Computed values

Crystal & Symmetry & Method & Result \\
\hline
La$_3$Mg$_2$Ag & #65 & DFT-r2SCAN & V$_{zz}$(Mg) -0.06 ×10²¹ V/m²; EFG asymmetry (Mg) 0.74; absolute value of the nuclear quadrupole coupling constant of magnesium 0.266 MHz; highest-frequency Mg NQR line 0.073 MHz; V$_{zz}$(Ag) -4.67 ×10²¹ V/m²; EFG asymmetry (Ag) 0.09 \\
Ag2BiCuF8 & P-1 & r2SCAN+U & V$_{zz}$(Cu) -15.8 ×10²¹ V/m²; EFG asymmetry (Cu) 0.09; absolute value of the nuclear quadrupole coupling constant of copper 84.1 MHz; highest-frequency Cu NQR line 42.1 MHz \\
Na$_2$InSnCl$_5$ & #36 & r2SCAN+rVV10 & V$_{zz}$(In) -4.21 ×10²¹ V/m²; EFG asymmetry (In) 0.61; absolute value of the nuclear quadrupole coupling constant of indium 78.5 MHz; highest-frequency In NQR line 12.7 MHz; V$_{zz}$(Sn) -7.54 ×10²¹ V/m²; EFG asymmetry (Sn) 0.21 \\
Zr$_5$Pd$_4$Zn & #123 & DFT-r2SCAN & V$_{zz}$(Zn) 0.77 ×10²¹ V/m²; EFG asymmetry (Zn) 0.00; absolute value of the nuclear quadrupole coupling constant of zinc 2.26 MHz; highest-frequency Zn NQR line 0.677 MHz \\